HSE06+rVV10 on r2SCAN+rVV10 geometries run on free-standing monolayer 1H-WS2 with one S vacancy in the upper face, in a periodic sheet of 80 atoms finished: highest filled level relative to the vacuum (upper face) = -6.20 eV, lowest empty level relative to the vacuum (upper face) = -4.24 eV
DFT-HSE06 run on amorphous InGaZnO4 (quenching rate = 3 K/ps) with one O atom replaced by F, at an O site originally bonded to Ga at 1.89 Å, Ga at 1.89 Å, Ga at 1.92 Å (remark: a learned potential made the glass; not checked against measurements; one site in one model; includes a lasting rearrangement of the glass) finished: incorporation energy of ½F2 into the O vacancy (initial charge 0, final charge +1, Fermi energy at the CBM, negative if exothermic) = -4.68 eV, incorporation energy of ½F2 into the O vacancy (initial charge +2, final charge +1, Fermi energy at the CBM, negative if exothermic) = -3.09 eV
HSE06 on r2SCAN geometries run on amorphous In-Ga-Zn-O (In:Ga:Zn = 1:4:1), Ga atom (bonded to 5 O at 1.85 to 2.12 Å), defect-free, quenched sample 2 (remark: such values missed their lab check; a learned potential made the glass) finished: ⁷¹Ga quadrupolar coupling constant C_Q = 11.2 MHz
DFT-HSE06 run on HfZrO4 in Cmmm, Ge on Hf's site finished: distance between Ge and its nearest neighbor O in the +2 charge state = 1.80 Å, displacement of Ge from the lattice site in charge state +2 = 0.33 Å, distance between Ge and its nearest neighbor O in the 0 charge state = 1.95 Å, displacement of Ge from the lattice site in charge state 0 = 0.00 Å, distance between Ge and its nearest neighbor O in the -2 charge state = 2.17 Å, displacement of Ge from the lattice site in charge state -2 = 0.03 Å
PBEsol on HSE06 geometries run on zinc-blende SiC, C_{i}, 3C polytype, charge +1, spin 1/2, about D2 symmetry, nucleus: Si with 4 C at 1.83 to 1.87 Å, 1.83 Å from the atom with the most spin, mean of 4 alike finished: net unpaired spin inside the atomic Voronoi polyhedron = 0.033 electrons
HSE06-D3//r2SCAN+rVV10 run on sulfur adatom on hydrogen-terminated silicon (100)-(2×1) with one hydrogen atom on each dimer atom, coverage 0.85 per nm² (remark: not checked against measurements; a bond of the surface opens) finished: ΔE_ads (negative means binding) = -4.51 eV
r2SCAN+rVV10 run on (Ge, Ti)-codoped t-Hf0.5Zr0.5O2 (P42/nmc) with dopants on 3.12% and 3.12% of cation sites, respectively, stress-free, one quasi-random Hf15Zr15GeTiO64 cell finished: mass density ρ = 8.105 g/cm3
DFT-r2SCAN run on Nb in Im-3m, off-center Ar on Nb's site finished: Ω_rel (supercell size: 216 sites) = 5.1 Å3, nearest defect atom–Nb distance = 2.66 Å, displacement of the Ar defect atom from its site center = 0.66 Å, Bader charge of the Ar defect atom = -0.35 e
B2GP-PLYP-D3(BJ)//ωB97X-D3(BJ) run on the gas-phase dissociative ionization e⁻ + GeMe3(OSiH3) → GeMe3⁺ + SiH3O + 2 e⁻ (remark: not checked against measurements) finished: thermodynamic energy threshold E_thr at 0 K = 11.17 eV
rev-vdW-DF2 run on W in place of one Si atom 0.5 Å below the Si-terminated tetragonal WSi2(112) surface (remark: this method missed its lab check on pure metals) finished: substitutional energy of W at the Si site (μ_W and μ_Si from the pure solids) = 2.09 eV, segregation energy E_seg with respect to the same type of site at a depth of 4.4 Å (negative if this site is favoured) = -0.20 eV
scalar-relativistic PBE0 run on two-atom system of uncharged Mn and Pb in free space, lowest electronic state found, relative to the separate atoms (remark: not checked against measurements) finished: energy relative to the separated atoms at R = 0.35 Å = 7422.9 eV, energy relative to the separated atoms at R = 0.4 Å = 5064.4 eV, energy relative to the separated atoms at R = 0.45 Å = 3581.4 eV, energy relative to the separated atoms at R = 0.5 Å = 2599.5 eV, energy relative to the separated atoms at R = 0.6 Å = 1411.0 eV, energy relative to the separated atoms at R = 0.7 Å = 792.8 eV
r2SCAN+rVV10 run on SiF4 on hydroxylated bixbyite Y2O3(111) with 3.1 bridging OH per nm², coverage 0.52 per nm², intact finished: slab deformation energy = 1.00 eV, deformation energy of the adsorbate = 3.63 eV, interaction energy between the distorted adsorbate and distorted surface = -7.22 eV, ΔE_c,nl on adsorption (nonlocal dispersion term) = -0.31 eV, zero-point energy change upon adsorption (ΔZPE) = 0.02 eV, maximum adsorbate vibrational wavenumber (harmonic approximation) = 971 cm⁻¹
optB88-vdW//rev-vdW-DF2 run on atomic Ir bound to the iodine-modified Ir(111) surface (2.9 I adatoms per nm²), 1.03 nm² cell (remark: the same calculation in rev-vdW-DF2 missed its lab check on clean surfaces) finished: E_f vs. bulk Ir = 1.40 eV, coverage-induced change in adsorption energy from the clean surface (positive if weaker) = -0.34 eV
r2SCAN+rVV10 run on wurtzite-structure Al0.75Sc0.25N with 8.33% of its cation sites occupied by La, (0001) film at +3% biaxial strain, one quasi-random Al32Sc12La4N48 cell finished: mean Z*_⊥(N), perpendicular to c = -2.84 e, mean Z*_33 of N (3 ∥ c) = -3.04 e
rev-vdW-DF2 run on solid Zr(C13H15)(C7H7) (C13H15 has SMILES CC(C)(C)[c-]1ccc2ccccc21, C7H7 has SMILES C1=CC=C[CH-]C=C1), molecular crystal, space group P21/c, 4 formula units per primitive cell (remark: this method missed its lab check on differences between like compounds; this functional's sublimation energies depend on the pseudopotentials) finished: electronic energy change on sublimation (no vibrational terms) = 131.2 kJ/mol, estimated sublimation enthalpy ΔH_sub at 298 K (static ΔE_sub − 2RT) = 126.3 kJ/mol, intermolecular cohesive energy (molecules fixed in their crystal conformation) = 134.5 kJ/mol, molecular relaxation energy (gas-phase minimum minus isolated molecule at its crystal geometry) = -3.2 kJ/mol
rev-vdW-DF2 run on Nb4N5 in I4/m (remark: not checked against measurements) finished: harmonic-phonon reaction enthalpy for formation from solid Nb and N2 gas (298 K, 1 bar) = -1.206 eV atom⁻¹